Calculated properties

| Compound | Space group | Theory | Calculated band gap [eV] |
|---|---|---|---|
| Rb2Ce2TiSe6 | C2/m | HSE06 | 1.96 |